Calculated properties

HSE06 on r2SCAN+rVV10 geometries run on zinc blende GaN with Zn on 8.33% of the cation sites and Zr on 8.33% of the cation sites, stress-free, one quasi-random Ga40Zn4Zr4N48 cell (remark: not checked against measurements) finished: highest filled level relative to the wurtzite phase's (aligned at the anions) = 0.15 eV, lowest empty level relative to the wurtzite phase's (aligned at the anions) = -0.16 eV